{"formula": "RbNa2YI6", "sg": "No. 146", "xc": "r2SCAN+rVV10", "net magnetic moment μ [μB per atom]": 0.00}
{"formula": "Cu6CrO8", "sg": "No. 2", "xc": "DFT-r2SCAN", "net magnetic moment μ [μB per atom]": 0.00}
{"formula": "ZnCo2O3(O2)", "sg": "C2/m", "xc": "DFT-r2SCAN", "net magnetic moment μ [μB per atom]": 0.00}
{"formula": "In3AlBi4", "sg": "No. 215", "xc": "r2SCAN+rVV10", "net magnetic moment μ [μB per atom]": 0.00}
{"formula": "Sc2MoO6", "sg": "P42/mnm", "xc": "DFT-r2SCAN", "net magnetic moment μ [μB per atom]": 0.00}
{"formula": "Fe3B2", "sg": "No. 127", "xc": "DFT-r2SCAN", "net magnetic moment μ [μB per atom]": 1.44}
{"formula": "Fe9Ge", "sg": "No. 12", "xc": "DFT-r2SCAN", "net magnetic moment μ [μB per atom]": 2.29}
{"formula": "AlCrSbO6", "sg": "No. 102", "xc": "DFT-r2SCAN", "net magnetic moment μ [μB per atom]": 0.00}